Computed values

The point defect $\mathrm{Ni_{Au}}$ (14-fold site) in Ca$_4$Au$_3$Sb (#139) (substituted fraction x = 1/12) was studied in SevenNet-0 (machine-learned potential), where its substitution energy equals 1.6 eV.
The point defect $\mathrm{Ni_{Cr}}$ in A15 Cr$_3$Ge (substituted fraction x = 1/24) was studied in DFT (PBEsol), where its substitution energy equals 0.8 eV.
Within TM, the point defect $\mathrm{Mo_{Ti}}$ in TiIr$_3$ (#194) (substituted fraction x = 1/6) (remark: doubtful: it includes the strain energy of another functional's geometry) is found to have a substitution energy of 0.8 eV.
The point defect $\mathrm{Au_{Ni}}$ in Ir$_2$CoNiAl$_4$ (#123) (substituted fraction x = 1/4) was studied in DFT (PBEsol), where its substitution energy equals 0.9 eV.
W substituting for Sb (site 2 of 2) in hexagonal GeSb4Te7 (P-3m1) (1 in 16) was studied in HSE06 hybrid DFT (remark: doubtful: it includes the strain energy of another functional's geometry), where its substitution energy equals 1.2 eV.
Within HSE06 hybrid DFT, the point defect $\mathrm{Si_{S}}$ in 2H-niobium disulfide (substituted fraction x = 1/16) (remark: doubtful: it includes the strain energy of another functional's geometry) is found to have a substitution energy of 1.5 eV.
Within r²SCAN+rVV10, the point defect $\mathrm{Co_{Mn}}$ (next to 6 Al and 6 Mn) in rhombohedral Mn$_5$Al$_8$ (substituted fraction x = 1/10) (remark: doubtful: it includes the strain energy of another functional's geometry) is found to have a substitution energy of -0.2 eV.
The point defect $\mathrm{Fe_{Ru}}$ (site 1 of 2) in Ba$_4$Ru$_3$O$_{10}$ (#64) (substituted fraction x = 1/6) was studied in r²SCAN+rVV10 (remark: doubtful: it includes the strain energy of another functional's geometry), where its substitution energy equals -1.0 eV.